Computed values

## Hg2SnSe4 [I-4]
DD-RSH-CAM with spin-orbit coupling results
theoretical band gap: 1.1 eV

## Pb2TeI2 [R-3m], wavelength: 630, thickness: 500, diameter: 5, bias: 0, gap: HSE06, bands: semilocal
a photodiode's simulation (drift-diffusion, with HSE06's gap and AMSET on r2SCAN's bands) results
photodiode bandwidth: 10.51 GHz
quantum efficiency at 630 nm: 100 %
bandwidth-efficiency product: 10.51 GHz
saturation current density: 2265.1 A/cm²

## trigonal HfNb<sub>6</sub>Mo<sub>5</sub> [P3m1]
r2SCAN results
net moment: 0.0 μB/atom

## orthorhombic Ag<sub>3</sub>PbGe<sub>2</sub>Si<sub>2</sub>P<sub>6</sub> [Fmm2]
r2SCAN results
bulk modulus: 75 GPa

## tetragonal BeGeN<sub>2</sub> [P-4m2], temperature: 300
r2SCAN results
lattice thermal conductivity in its best direction at 300 K by the Boltzmann equation in r2SCAN: 140.68 W/(m K)
mean lattice thermal conductivity with one isotope of each element at 300 K by the Boltzmann equation in r2SCAN: 160.76 W/(m K)
share of the heat-carrying phonons' scattering that is by four-phonon collisions at 300 K by the Boltzmann equation in r2SCAN: 1.6 %
free path beyond which half of the heat is carried at 300 K by the Boltzmann equation in r2SCAN: 141.0 nm
lattice thermal conductivity along a at 300 K by the Boltzmann equation in r2SCAN: 140.68 W/(m K)
lattice thermal conductivity along b at 300 K by the Boltzmann equation in r2SCAN: 140.68 W/(m K)

## tetragonal UCdPN [P4/nmm]
HSE06 results
theoretical band gap: 0.5 eV

## Ni2SmSi2 [I4/mmm]
r2SCAN, harmonic results
lowest optical phonon at Γ (negative if imaginary) by r2SCAN: 132 cm⁻¹
highest phonon at Γ without the LO shift by r2SCAN: 357 cm⁻¹
lowest phonon among the waves that double the cell (negative if imaginary) by r2SCAN: 90 cm⁻¹
most imaginary phonon (negative, or 0 if there is none) by r2SCAN: 0 cm⁻¹
top of the phonon spectrum by r2SCAN: 358 cm⁻¹
mean phonon frequency by r2SCAN: 218 cm⁻¹

## cubic Ti<sub>2</sub>WTl [Fm-3m]
r2SCAN, intrinsic part, bands filled at 300 K results
spin Hall conductivity in r2SCAN: 278 ħ/e S/cm
spin Hall conductivity in r2SCAN with the spin along its own flow: 0 ħ/e S/cm

## (210) tetragonal ordered Ga<sub>0.5</sub>Al<sub>0.5</sub>Bi surface [P-4m2]
r2SCAN results
surface energy: 0.5 J/m2

## tetragonal Au<sub>2</sub>Be [I4/mmm], spin-orbit: if heavy
Eliashberg theory (on r2SCAN's linear response, with PBEsol's spin-orbit correction) results
superconducting temperature by isotropic Eliashberg theory: 1.1 K
superconducting temperature by anisotropic Eliashberg theory in r2SCAN, with any correction for spin-orbit coupling: 1.2 K
electron-phonon coupling λ: 0.55
logarithmic mean energy of the phonons that couple in r2SCAN, with any correction for spin-orbit coupling: 10.5 meV
Sommerfeld coefficient γ in r2SCAN, with any correction for spin-orbit coupling: 2.72 mJ/(mol K²)
London penetration depth without defects in r2SCAN, with any correction for spin-orbit coupling: 30 nm

## rhombohedral BaThFe<sub>6</sub>Ir<sub>2</sub>Sb<sub>24</sub> [R-3]
r2SCAN results
volume: 23 Å³/atom

## K2LiVO4 [P21]
Boltzmann equation in r2SCAN results
mean width of the phonons, as a share of their frequency, at 300 K by the Boltzmann equation in r2SCAN: 13.40 %

## tetragonal Cu<sub>3</sub>BSe<sub>4</sub> [I-42m]
r2SCAN results
energy of formation: -0.2 eV/atom

## rhombohedral Mg<sub>16</sub>Cr<sub>3</sub>S<sub>19</sub> [R-3m]
r2SCAN results
density: 2.92 g/cm³
energy above competing phases: 16 meV/atom
cohesive energy: 4.00 eV/atom

## Cu4GeO4 [I-4m2], temperature: 300, bands: hse06, carriers: holes, doping: 19
r2SCAN's bands fitted to HSE06's (with spin-orbit coupling) results
band gap of the bands used, in HSE06 with spin-orbit coupling: 1.68 eV

## Mo2SiSe2S4 [P-3m1]
r2SCAN+rVV10 results
energy of formation: -0.8 eV/atom

## hexagonal NbMoN<sub>2</sub> [P-6m2]
r2SCAN results
net moment: 0.0 μB/atom

## AlGe2 [Pmma]
r2SCAN results
bulk modulus: 70 GPa

## In2GeSe4 [P63mc]
r2SCAN+rVV10 results
volume: 25 Å³/atom

## rhombohedral sodium niobate [R-3]
r2SCANh results
remark: without LO-TO splitting
top optical phonon: 825 cm-1

## rhombohedral ordered Ga<sub>0.2</sub>Al<sub>0.8</sub>P [R3m]
r2SCAN+rVV10 results
shear modulus: 51 GPa
Young's modulus: 129 GPa

## Na4Ga3Ti3O12Cl [P-43n]
r2SCAN results
density: 2.79 g/cm³
energy above competing phases: 40 meV/atom
cohesive energy: 5.24 eV/atom

## hexagonal Ca<sub>2</sub>YCu<sub>2</sub>Si<sub>2</sub>S [P6<sub>3</sub>/mmc]
r2SCAN results
density: 3.92 g/cm³
energy above competing phases: 27 meV/atom
cohesive energy: 4.58 eV/atom
states at Fermi level: 0.27 per eV per atom

## Ta5VRe4 [P4/mmm], (110) surface
r2SCAN results
work function: 4.7 eV

## cubic Ti<sub>8</sub>N<sub>7</sub> [P4<sub>3</sub>32]
r2SCAN results
net moment: 0.0 μB/atom

## cubic LiHfS<sub>2</sub> [Fd-3m]
r2SCAN results
volume: 17 Å³/atom

## tetragonal Li<sub>4</sub>Au<sub>2</sub>InSn [P-4m2]
r2SCAN, from the optical spectrum results
plasma energy of the free electrons: 6.36 eV

## Ba3Al2Sb4 [Pnma], temperature: 900, doping: 19
r2SCAN results
complexity factor with 10¹⁹ electrons per cm³ at 900 K: 0.7
ratio of the best axis's peak power factor with electrons at 900 K to the worst axis's at that doping: 1.9
complexity factor with 10¹⁹ holes per cm³ at 900 K: 0.7
ratio of the best axis's peak power factor with holes at 900 K to the worst axis's at that doping: 9.0
two-signed Seebeck coefficient at 900 K: -36 μV/K

## orthorhombic TlBa<sub>3</sub>In<sub>2</sub>O<sub>3</sub> [Pmma]
r2SCAN results
shear modulus: 19 GPa
Young's modulus: 50 GPa

## cubic Ag<sub>4</sub>Zn [P2<sub>1</sub>3]
r2SCAN results
bulk modulus: 102 GPa

## TlBi3Te2I6 [C2]
optB86b-vdW results
energy of formation: -0.4 eV/atom

## Mg2InO2(BO3) [P2/m]
PBEsol results
shear modulus: 69 GPa
Young's modulus: 178 GPa